Simulation summary

DFT (PBEsol) run on δ′-NbN in P63/mmc finished: mean density of states in a window of roughly ±0.4 eV centred on EF = 0.215 states/eV per atom
DFT (r2SCAN) run on Hf₂Zr₂N₃ in R3m, neutral Hf vacancy (V_Hf) (3-fold site), (0001) biaxial strain ε = -0.8% (indexed on the ordered crystal's axes), 28 atoms per cell (remark: doubtful) finished: mean density of states in a window of roughly ±0.4 eV centred on EF = 0.407 states/eV per atom
DFT (PBEsol) run on ordered Hf₀.₈Zr₀.₂N in I4/m, Cl-on-N substitution (Cl_N) (next to 5 Hf and 1 Zr), with 6.67% chlorine finished: mean density of states in a window of roughly ±0.4 eV centred on EF = 0.326 states/eV per atom
DFT (PBE) run on C14 HfAl₂ (remark: doubtful: the average over energy may be far from the value at the Fermi level itself, and can even change the other way) finished: mean density of states in a window of roughly ±0.4 eV centred on EF = 0.362 states/eV per atom
PBE+D3 run on CuSi2P3 in P3m1, Ge substituting for P (next to 4 Si), 1 in 12 finished: mean density of states in a window of roughly ±0.4 eV centred on EF = 0.327 states/eV per atom
DFT (PBEsol) run on MoRe₃S₄Te₄ in R3m, Sb-on-Mo substitution (Sb_Mo), 1 of 4 replaced finished: mean density of states in a window of roughly ±0.4 eV centred on EF = 0.280 states/eV per atom
DFT (PBE) run on FeNi₄ in C2/m, Ag-on-Ni substitution (Ag_Ni), 1 of 24 replaced finished: mean density of states in a window of roughly ±0.4 eV centred on EF = 1.142 states/eV per atom, spin polarisation near the Fermi level = -61.61 %, total magnetization of the cell = 30.84 Bohr magnetons, largest single-site spin moment (m_max) = 2.829 Bohr magnetons
vdW-DF2 run on NbW₂MoSe₈ in P6̄m2, Bi-on-W substitution (Bi_W), with 25% bismuth finished: mean density of states in a window of roughly ±0.4 eV centred on EF = 0.312 states/eV per atom
DFT (PBEsol) run on L11 PtPd in R-3m (remark: doubtful) finished: mean density of states in a window of roughly ±0.4 eV centred on EF = 1.552 states/eV per atom
LAK run on ordered Hf₀.₅Ti₀.₅C in R3̄m finished: mean density of states in a window of roughly ±0.4 eV centred on EF = 0.126 states/eV per atom
DFT (PBEsol) run on C15 CaAl₂ in Fd3̄m, Zr-on-Ca substitution (Zr_Ca), with 12.5% zirconium finished: mean density of states in a window of roughly ±0.4 eV centred on EF = 0.457 states/eV per atom
DFT (PBEsol) run on famatinite (Cu₃SbS₄), W-on-Sb substitution (W_Sb), 1 of 4 replaced finished: mean density of states in a window of roughly ±0.4 eV centred on EF = 0.265 states/eV per atom